Simulation summary

r2SCAN predicts that YCr$_{2}$Si$_{2}$ (I4/mmm) (+2% (001) biaxial strain, out-of-plane dimension fixed) has a density of states within about 0.2 eV of the Fermi level of 0.421 states/eV per atom and a largest spin moment on one atom of 2.701 μB. HSE06 predicts that MgB$_{2}$GeO$_{6}$ (R-3) (applied [1-100]–[0001] shear of +3%) has a calculated smallest direct gap of 6.793 eV, a hole mass (harmonic mean over directions) of 1.470 m_e, an energy relative to the unstrained cell of 1.768 meV/atom and a shear stress of 2.181 GPa. HSE06 gives MgHg$_{2}$Zn$_{3}$Te$_{6}$ (P3m1) a mean electron mass of 0.09 electron masses. PET-OMat-S (machine-learned potential) predicts that Nb$_{2}$V$_{3}$N$_{5}$ (P-6m2) has a lowest optical phonon at the zone centre (negative if imaginary) of 113.5 cm⁻¹. EAM (force field) gives FePt$_{8}$ (I4/mmm) a bulk modulus of 285 GPa. r2SCAN gives V$_{4}$Mn$_{5}$ (I4/mmm) (applied [001]–[100] shear of +4.5%) a density of states within about 0.2 eV of the Fermi level of 0.851 states/eV per atom, an energy relative to the unstrained cell of 7.390 meV/atom and a shear stress of 4.495 GPa. PET-MAD-S 1.6 (machine-learned potential) predicts that KSnP (P6$_{3}$mc) has a shear modulus (Hill average) of 19.89 GPa, a Young's modulus (Hill average) of 49.11 GPa, an elastic constant C11 of 62.60 GPa, an elastic constant C12 of 18.08 GPa, an elastic constant C13 of 17.63 GPa and an elastic constant C33 of 47.96 GPa. MS2 gives FeTe (P63/mmc) a net moment of 1.11 μB per atom.